Simulation summary

[DFT-HSE06] Mn2Co3Ge (space group P-3m1): density of states within about 0.4 eV of the Fermi energy = 0.304 states/eV per atom, spin polarization near EF = -23.75 %, maximum atom-resolved spin moment = 3.585 Bohr magnetons
[PET-OMAD-S (machine-learned potential)] chalcopyrite copper indium diselenide, Ca on the In site (Ca_In), 1 in 8: substitution energy = -1.83 eV
[HSE12+SOC] Sr4ZnIn, (110) film, about 8 Å thick, with Al for the outermost In: theoretical energy gap = 0.00 eV
[DFT-r2SCAN] monoclinic Nb2TaW8 (space group C2/m), (110) surface plane, 9.3 Å film: work function Φ = 3.89 eV
[DFT-HSE06] tetragonal AlGaN4Sc2 (space group I-4), neutral vacancy on the Al sublattice (V_Al), 32-atom cell, from the pure elements (remark: doubtful: it includes the strain energy of another functional's geometry): defect formation enthalpy ΔHf = 10.53 eV
[DFT-PBEsol] monoclinic Au4InSb (space group P2/c), neutral In antisite on the Au site (In_Au) (site 2 of 2), 24-atom cell: density of states within about 0.4 eV of the Fermi energy = 0.357 states/eV per atom
[HISS] 4H-silver iodide, isolated sheet, 2 layers: ionization potential = 6.71 eV
[DFT-r2SCAN] tetragonal AgAu5 (space group P4/mmm), Pt on the Ag site (Pt_Ag), 1 in 4: substitution energy = 0.13 eV